Calculated properties

LDA gives N(S) in a sheet of NiSSe (x_N = 25%) a density of states within about 0.4 eV of the Fermi level of 0.633 states/eV per atom. HSE06+D3(BJ) gives Ta substituting for Hf (next to 2 S, 1 Se and 3 Te) in Hf3S2SeTe3 (Cm) (1 in 9) a density of states within about 0.4 eV of the Fermi level of 0.212 states/eV per atom.